Simulation summary

crystal  theory  remark  log₁₀ of the upper-bound high-pressure-limit rate coefficient in s⁻¹ at 200 °C  log₁₀ of the upper-bound high-pressure-limit rate coefficient in s⁻¹ at 300 °C  log₁₀ of the upper-bound high-pressure-limit rate coefficient in s⁻¹ at 400 °C
gas-phase reaction TiCp(OH)3 → TiCp(OH)2 + OH  a collision-limit estimate on r2SCAN-D4//PBE0-D3(BJ)  not checked against measurements  -26.7  -18.9  -13.5
the gas-phase reaction Mo(OH)5 → Mo(OH)4 + OH  a collision-limit estimate on r2SCAN-D4//PBE0-D3(BJ)  not checked against measurements  -22.1  -15.0  -10.0
gas-phase reaction TaCl3(OiPr)2 → TaCl3(OiPr) + OiPr  a collision-limit estimate on r2SCAN-D4//PBE0-D3(BJ)  not checked against measurements  -23.9  -16.1  -10.7
gas-phase reaction GeCl3(NEtMe) → GeCl3 + NEtMe  a collision-limit estimate on PBE0-D3(BJ)  not checked against measurements  -11.3  -5.9  -2.1